CuSiP2 (space group I-42d)
functional: r2SCAN
imaginary part of the dielectric constant due to interband transitions at 0.5 eV: 42
imaginary part of the dielectric constant due to interband transitions at 0.75 eV: 13
imaginary part of the dielectric constant due to interband transitions at 1 eV: 9.0
imaginary part of the dielectric constant due to interband transitions at 1.25 eV: 5.9
imaginary part of the dielectric constant due to interband transitions at 1.5 eV: 9.4
imaginary part of the dielectric constant due to interband transitions at 2 eV: 2.3

Y4RhSb (space group P2_1/m, #11)
functional: r2SCAN
imaginary part of the dielectric constant due to interband transitions at 0.5 eV: 51
imaginary part of the dielectric constant due to interband transitions at 0.75 eV: 37
imaginary part of the dielectric constant due to interband transitions at 1 eV: 30
imaginary part of the dielectric constant due to interband transitions at 1.25 eV: 24
imaginary part of the dielectric constant due to interband transitions at 1.5 eV: 16
imaginary part of the dielectric constant due to interband transitions at 2 eV: 13

FeRuIr2 (space group P4/mmm, #123)
functional: r2SCAN
imaginary part of the dielectric constant due to interband transitions at 0.5 eV: 141
imaginary part of the dielectric constant due to interband transitions at 0.75 eV: 111
imaginary part of the dielectric constant due to interband transitions at 1 eV: 107
imaginary part of the dielectric constant due to interband transitions at 1.25 eV: 82
imaginary part of the dielectric constant due to interband transitions at 1.5 eV: 58
imaginary part of the dielectric constant due to interband transitions at 2 eV: 42

Ag6InSb (space group Pmm2, #25)
functional: r2SCAN
imaginary part of the dielectric constant due to interband transitions at 0.5 eV: 72
imaginary part of the dielectric constant due to interband transitions at 0.75 eV: 38
imaginary part of the dielectric constant due to interband transitions at 1 eV: 27
imaginary part of the dielectric constant due to interband transitions at 1.25 eV: 32
imaginary part of the dielectric constant due to interband transitions at 1.5 eV: 28
imaginary part of the dielectric constant due to interband transitions at 2 eV: 21